Computed values

compound, space group, functional, result
SnTi3O8, Immm, r2SCAN meta-GGA, average volume per atom 10.8 Å^3/atom
lutetium tungstate, R-3c, r2SCAN meta-GGA, electronic dielectric constant 2.67; lowest zone-centre optical mode frequency 29 cm⁻¹; maximum zone-center phonon frequency with LO-TO splitting 1022 cm⁻¹
Gd3YO6, Ia-3, r2SCAN meta-GGA, bulk modulus K 143 GPa
D019 Co3W, -, r2SCAN meta-GGA, bulk modulus K 254 GPa
Y3O3N, R-3m, HSE06 hybrid DFT, formation energy from the elements -3.04 eV atom⁻¹
Rb2Ba2FeNb3O12, R3m, "PBEsol+U, for one domain at 0 K", unsigned longitudinal piezoelectric modulus d in the c direction 18.2 pC/N
Nb19Ge5 (1 1 0) surface, Pmmm, r2SCAN meta-GGA, surface energy per unit area 2.18 J/m²
Ti3ZrCa4Si4O20 (1 1 -1) surface, P-1, r2SCAN meta-GGA, ionization energy 6.73 eV